Task: estimate the HSE06 result for a Si vacancy near the interface of SiO2 on the polar faces of 4H-SiC (0.7 Å into the 4H-SiC from interface 1, the Si face, (0001), of 4H-SiC against SiO2, at a site bonded to 3 C + 1 O) (remark: one site in one model; a metastable level; includes a wider rearrangement of the stack; its rebonding leaves an atom further out short of a bond; not converged with the cell's size; a broken-symmetry spin state; this method missed its lab check).
Answer: transition level above valence band of 4H-SiC (-1/-2) 2.06 eV, transition level below conduction band of 4H-SiC (-1/-2) 1.07 eV, transition level above valence band of amorphous SiO2 (-1/-2) 4.24 eV and transition level below conduction band of amorphous SiO2 (-1/-2) 3.23 eV